Simulation summary

| compound | symmetry | system | method | work function Φ [eV] |
|---|---|---|---|---|
| Zn₄RhZr₅ | P4/mmm, tetragonal | (1 1 0) surface plane, 4.7 Å film | r²SCAN | 3.88 |